| compound | space group | system | theory | remark | result |
|---|---|---|---|---|---|
| MoP | P-6m2 | free-standing 1.12 nm thick (10-10) film, 8 atomic layers, unlike faces with the top one P-terminated, 300 K, current along [0001] | RPBE on rescaled r2SCAN geometries | not checked against measurements | ballistic conductance per unit width at E − E$_{F}$ = -0.2 eV 8.94 G₀/nm; ballistic conductance per unit width at E − E$_{F}$ = -0.1 eV 7.76 G₀/nm; ballistic conductance per unit width at E − E$_{F}$ = +0.1 eV 8.19 G₀/nm; ballistic conductance per unit width at E − E$_{F}$ = +0.2 eV 7.26 G₀/nm |
| NiAl | Pm-3m | free-standing 1.82 nm thick (110) film, 9 atomic layers, 300 K, current along [1-10] | RPBE on rescaled r2SCAN geometries | not checked against measurements | ballistic conductance per unit width 21.3 G₀/nm; Sharvin conductance per unit area 0.891 ×10¹⁵ S/m²; ballistic conductance per area normalized to the bulk value 0.894; conductivity relative to bulk at the same constant relaxation time 0.809 |